DFT results

Q: What does GGA-PBEsol give for MgSe (space group R3m, No. 160) (+1.6% uniaxial strain along [1-100])?
A: The E(ε) − E(0) is 0.859 meV per atom and the uniaxial stress (tension positive) is 0.683 GPa.

Q: What does MS-PBEl give for chalcopyrite CuGaS₂ (+1.5% biaxial strain in the (001) plane)?
A: The E(ε) − E(0) is 2.150 meV per atom and the average in-plane stress (tensile positive) is 1.560 GPa.